Relaxed structures from a DFT study of the gas-phase ligand exchange WH2Br3 + AlH3 → WH3Br2 + AlH2Br

They can include metastable forms and fragments. Learned potentials proposed many of the starting structures.

A free molecule (3 Br, 2 H and 1 W atoms, doublet), relaxed in ωB97X-D3(BJ):
6
pbc="F F F"
W -0.179 0.012 -0.062
Br 0.047 1.732 -1.733
Br -0.733 -2.101 -0.983
Br -1.45 0.727 1.809
H 0.874 -0.736 0.991
H 1.442 0.366 -0.023

The products' complex (1 Al, 3 Br, 5 H and 1 W atoms, doublet), relaxed in ωB97X-D3(BJ):
10
pbc="F F F"
W 0.247 -0.237 0.783
Br 1.761 1.34 -0.927
Br 1.063 0.857 2.735
Br -0.438 -1.482 -1.578
H 1.388 -1.432 0.428
H -0.087 -1.695 1.529
Al -0.401 0.838 -1.617
H -1.196 1.706 -2.64
H -1.287 -0.678 1.317
H -1.052 0.783 -0.03

The reactants' complex (1 Al, 3 Br, 5 H and 1 W atoms, doublet), relaxed in ωB97X-D3(BJ):
10
pbc="F F F"
W 0.897 0.473 -0.356
Br 1.666 2.49 0.712
Br 0.984 1.363 -2.593
Br 2.168 -1.515 0.056
H -0.652 1.14 -0.252
H -0.367 -0.635 -0.982
Al -1.211 -0.886 0.563
H 0.107 0.111 1.214
H -0.984 -2.378 1.022
H -2.608 -0.161 0.616

A free molecule (2 Br, 3 H and 1 W atoms, doublet), relaxed in ωB97X-D3(BJ):
6
pbc="F F F"
W 0.137 -0.008 0.032
Br 1.66 -1.136 -1.395
Br 0.951 0.969 2.035
H -1.493 0.094 -0.364
H -0.372 1.304 -0.878
H -0.883 -1.224 0.57
